{"formula": "Cd3Zn5Te8", "sg": "R3m", "case": "under 3 GPa pressure", "xc": "PBEsol", "calculated minimum direct energy gap [eV]": 0.898}
{"formula": "Tl2Ti2O7", "sg": "C2/m", "case": "on the lattice of In2Ti2O7", "xc": "DD-r2SCANH", "calculated minimum direct energy gap [eV]": 4.232}
{"formula": "HgScAlSe2Te2", "sg": "C2", "xc": "evGW0@r2SCAN", "calculated minimum direct energy gap [eV]": 2.360}
{"formula": "chalcopyrite CdGeAs2", "xc": "HSE06", "calculated minimum direct energy gap [eV]": 0.477, "experimental value": "band gap 0.53 eV (chalcopyrite, 298 K)"}
{"formula": "BaCa2GaO4F", "sg": "I4/mcm", "xc": "SCAN", "calculated minimum direct energy gap [eV]": 4.931}
{"formula": "Cu4I3Cl", "sg": "P-43m", "xc": "GLLB-SC", "calculated minimum direct energy gap [eV]": 2.402}
{"formula": "RuTeCl", "sg": "C2/m", "xc": "HSE06", "calculated minimum direct energy gap [eV]": 0.791}
{"formula": "SrIrGaO6", "sg": "P312", "xc": "HSE06", "remark": "doubtful", "calculated minimum direct energy gap [eV]": 0.888}
{"formula": "NiPtOCl2", "sg": "C2/c", "xc": "HSE06", "calculated minimum direct energy gap [eV]": 2.578}
{"formula": "Rb2NiBrCl2I", "sg": "Amm2", "xc": "HSE06", "calculated minimum direct energy gap [eV]": 2.662}
{"formula": "Ca2SnO4", "sg": "Pnma", "xc": "sX-LDA", "calculated minimum direct energy gap [eV]": 3.816, "experimental value": "Ca2SnO4 (Pbam): band gap 5.05 eV"}
{"formula": "Cs2PdSe2", "sg": "Immm", "xc": "PBEsol", "calculated minimum direct energy gap [eV]": 1.277}
{"formula": "CdH12TeO9", "sg": "R3", "xc": "PBEsol+D3", "calculated minimum direct energy gap [eV]": 4.410}
{"formula": "Pb5ZnSe5Te", "sg": "P3", "xc": "ωB97X", "calculated minimum direct energy gap [eV]": 5.609}
{"formula": "AgAlO2", "sg": "Pna21", "case": "+1% biaxial strain in the (001) plane", "xc": "rMGGAC", "calculated minimum direct energy gap [eV]": 1.552}
{"formula": "Ag2InBiI6", "sg": "R3", "case": "cell parameters taken from K2InBiI6", "xc": "mBEEF", "calculated minimum direct energy gap [eV]": 2.030}